First-principles data

Crystal	Space group	Functional	Remark	Top optical phonon [cm-1]
yttrium titanium lead germanide Y₄Ti₄Pb₃Ge	I4mm	DFT-PBEsol	without LO-TO splitting	233